First-principles data

DFT-HSE06 predicts that ordered Hg0.75Zn0.25S (#63) has a calculated minimum vertical gap between the valence and conduction bands of 1.12 eV.